| compound | system | functional | remark | result |
|---|---|---|---|---|
| monoclinic HfO2 | point defect Te_O, O site, CN = 3 (Hf), d_avg = 2.08 Å, M = 1 μB (q = +3), 0 μB (q = +2), metastable at q = +3 | HSE06 + one-dimensional multiphonon theory | it has rearranged away from the named sites; one charge is never the lowest (negative U); the host also self-traps holes; the repulsion is overstated; depends on where the coupling is taken; such values missed their lab check badly, and real capture can be far faster | hole capture cross-section σ_p at 300 K via direct multiphonon emission, defect charge q = +2 before capture 4.2e-23 cm²; hole capture cross-section σ_p at 450 K via direct multiphonon emission, defect charge q = +2 before capture 6.2e-22 cm²; hole trapping coefficient at 300 K via direct multiphonon emission, trap charge state +2 prior to capture 2.8e-16 cm³/s; thermal activation energy of σ_p near 300 K, hole capture by the defect in charge state +2 0.17 eV |
| amorphous Si3N4 with 4.3 NH2 and 4.3 NH per nm², carrying the product of Mo(C6H6)2 → Mo(C6H6)* + C6H6 | reaction Mo(C6H6)* + H2 → Mo(H2)* + C6H6 (with the co-reactant's H-H bond parted), cell footprint 1.16 nm² | optB88-vdW//r2SCAN+rVV10 | not checked against measurements; a higher saddle may lie on the way; a lower path may exist; a structure isn't fully relaxed; includes a rearrangement of the surface; its edge-sharing tetrahedra may be unusually reactive; its electronic state is in doubt; one patch of a glass that a learned potential made; the adsorbed molecule has a nearly broken bond; the precursor's own reaction is doubtful; the products lie above the transition state; the saddle may be that of another motion; the slab has a lower form | barrier height measured from the adsorbed state 1.94 eV |